| Crystal | Space group | Case | Functional | Remark | Result |
|---|---|---|---|---|---|
| β-silicon nitride | - | Mg_Si-Ti_Si associate, charge -1, C1 symmetry, local vibrational mode: the 2nd highest of 4, mostly of atoms other than the defect's Mg | DFT-r2SCAN | may lie within the host's longitudinal optical band | harmonic wavenumber 1143 cm-1 |
| HfO2(-111) (monoclinic, hydroxylated, terminal OH 2.3/nm², bridging OH 2.3/nm²) | - | band of the bend of CH bonded to two C and Hf (mixed with the C-C stretch of CH bonded to two C and Hf; the 4th highest in wavenumber of 6 such; 4 modes per cell) at the reacting site after the step O-H* + HfCp2Cl2 → O-Hf(C5H5)2Cl* + HCl, computational cell 1.3 nm² in area | DFT-PBEsol | such values missed their lab check in r2SCAN+rVV10; the product may have lower forms | harmonic wavenumber (intensity-weighted mean) 1010 cm-1 |
| wurtzite GaN | P63mc | Be on Ga's site next to F on N's site, charge +1, Cs symmetry, local vibrational mode: the highest of 5 | HSE06 at r²SCAN's lattice | - | harmonic wavenumber 801 cm-1 |
| bare Mo(110) | - | band of the C-C stretch of CH3 bonded to C (mixed with the C-C stretch of C bonded to three C and Ru; the lower in wavenumber of 2 such; one mode per cell) at the reacting site after the step Ru(dmbd)(CO)3 → Ru(dmbd)(CO)2* + CO* (dmbd = 2,3-dimethylbutadiene), 1.1 nm² cell | r²SCAN+rVV10 | such values missed their lab check in r2SCAN+rVV10; the product may have lower forms | harmonic wavenumber 728 cm-1; harmonic wavenumber with D in place of H 645 cm-1 |
| W(110)-(2×1)-O with O in threefold hollows at half-monolayer coverage | - | band of the antisymmetric W-O stretch of O bonded to Si and three W (the lower in wavenumber of 2 such; one mode per cell) at the reacting site after the step SiMe3(NMe2) → SiMe3* + NMe2*, computational cell 1.1 nm² in area | rev-vdW-DF2 | such values missed their lab check in r2SCAN+rVV10; the product may have lower forms | harmonic wavenumber 342 cm-1 |
| AlN(10-10) with all Al on-top sites singly occupied by OH and all N on-top sites by H | - | band of the antisymmetric Al-N stretch of NH bonded to three Al (one mode per cell) at the reacting site before the step O-H* + HfCl4 → O-HfCl3* + HCl, computational cell 0.9 nm² in area | r²SCAN+rVV10 | less sure, as it couples to atoms that were held | harmonic wavenumber 664 cm-1 |
| alpha-cristobalite SiO2 (101) surface carrying 4.9 × 10¹⁴ single silanols/cm² | - | band of the O-H stretch of weakly hydrogen-bonded OH bonded to Si and Zr (one mode per cell) at the reacting site after the step Zr-O-H* + HfCl4 → Zr-O-HfCl3* + HCl (earlier: ZrCl4 binds at O-H and loses Cl as HCl, then H2O replaces the grafted group's Cl with OH, releasing HCl (three times)), computational cell 1.6 nm² in area | rev-vdW-DF2 | such values missed their lab check in r2SCAN+rVV10; the product may have lower forms | harmonic wavenumber 3433 cm-1 |
| amorphous InGaZnO4 surface carrying 6.9 × 10¹⁴ OH/cm² | - | band of the bend of OH bonded to Al and In (the lower in wavenumber of 2 such; one mode per cell) at the reacting site after the step O-AlCl2* + H2O → O-AlCl(OH)* + HCl (earlier: AlCl3 monomer binds at O-H and loses Cl as HCl), computational cell 1.2 nm² in area | r²SCAN+rVV10 | such values missed their lab check in r2SCAN+rVV10; one small patch, and a learned potential made the glass; noisy force constants; the product may have lower forms | harmonic wavenumber 767 cm-1 |